When [WO2(C2H3O2)(OH)3]2- + C2H4O2 = [WO2(C2H3O2)2(OH)2]2- + H2O (aqueous) (ligand, in any protonation state: acetate) is calculated with r2SCAN-D4/SMD//B3LYP-D4 with 12 explicit outer waters (remark: not checked against measurements, and ωB97M-V/SMD's mean absolute error on binding constants is 1.8 log units), the log K at 25 °C is 4.6.
When the ligand exchange [ReO3Cl(H2O)2] + Cl⁻ + H⁺ ⇌ [ReO2Cl2(OH)(H2O)] + H2O in water is calculated with PBE0-D3(BJ)/SMD//B3LYP-D4 with no outer waters and a literature proton hydration energy (remark: not checked against measurements, and ωB97M-V/SMD's mean absolute error on binding constants is 8.1 log units), the log K at 25 °C is -2.7.
We ran PBE0-D3(BJ)/SMD//B3LYP-D4 with no outer waters on [Hf(OH)2(H2O)6]²⁺ + C4H6O6 = [Hf(C4H4O6)(H2O)6]²⁺ + 2 H2O (aqueous) (ligand, in any protonation state: L-tartrate) (remark: not checked against measurements, and ωB97M-V/SMD's mean absolute error on binding constants is 8.1 log units) and found that its log K at 25 °C is 8.1.
When the aqueous equilibrium [SiO(OH)3]⁻ + C6H5NO2 ⇌ [Si(C6H4NO2)(OH)4]⁻ (ligand, in any protonation state: picolinate) is calculated with r2SCAN-D4/SMD//B3LYP-D4 with 12 explicit outer waters (remark: not checked against measurements, and ωB97M-V/SMD's mean absolute error on binding constants is 1.8 log units), the log K at 25 °C is -3.8.